Computed values

formula & space group & functional & average volume per atom [Å³/atom] \\
\hline
NiGa$_2$ & Fm-3m & r2SCAN meta-GGA & 14.8 \\
Li$_2$HfPtSb$_2$ & P-4m2 & r²SCAN+rVV10 & 20.7 \\
LaScAg2 & Fm-3m & GGA-PBE & 24.5 \\
PtBe$_2$ & Fd-3m & GGA-PBE & 10.3 \\
CdP2H4 & I-42d & r²SCAN+rVV10 & 17.5 \\
Hf$_3$PtGa$_5$ & P-62m & r2SCAN meta-GGA & 17.0 \\
NaBa$_2$H$_5$ & Cccm & r2SCAN meta-GGA & 16.7 \\
Ba2Cu3Si & P6/mmm & r2SCAN meta-GGA & 25.1 \\